Simulation summary

[HSE06] Al on Si's site near the interface of Si3N4 on the polar faces of Al0.25Ga0.75N, 2.6 Å into the amorphous Si3N4 from interface 1, the metal face, (0001), of Al0.25Ga0.75N against Si3N4, at a site bonded to 4 N (remark: one site in one model; involves a charge at which the stack's own anions bond to each other; the defect moves or rebonds away from this site; not converged with the cell's size; this method missed its lab check): vertical trap level above EV of Al₀.₂₅Ga₀.₇₅N, charge state +2 → +1 = 1.97 eV, Franck-Condon shift in the final state of the +2 → +1 charge transition = 0.91 eV, vertical trap level above EV of Al₀.₂₅Ga₀.₇₅N, charge state +1 → +2 = 0.35 eV, Franck-Condon shift in the final state of the +1 → +2 charge transition = 0.72 eV, offset ΔQ of the potential energy minima in the configuration coordinate diagram, +2/+1 = 2.0 amu^½ Å